DFT-HSE06 gives Ca3Si2C2 in Cmcm an atomic volume of 20.5 Å^3/atom.
DFT-r2SCAN gives Se3S in P3121 a D_calc of 3.86 g/cc, a signed distance to the hull of all other phases (positive above) of 28 meV per atom and an atomization energy per atom of 2.61 eV atom⁻¹.
DFT-r2SCAN gives the (101) facet of NiSmSrO4 in I4mm, No. 107 a surface energy γ of 1.27 J m-2.
DFT-r2SCAN gives the (010) facet of δ-LaB3O6 a surface energy γ of 0.85 J m-2.